Calculated properties

crystal & space group & system & functional & remark & V/N [Å³ per atom] \\
\hline
elemental nitrogen (N) & No. 167 & at a pressure of 2 GPa & optPBE-vdW & doubtful: the pseudopotential, basis or grid may have caused an error & 16.4 \\
TiNb5Al2 & P-4m2 & - & AM05 & - & 17.0 \\
Ti4NbCo5 & No. 123 & - & DFT-PBEsol & - & 12.8 \\
Hf3Au5 & No. 123 & - & PET-OMat-S (machine-learned potential) & - & 19.0 \\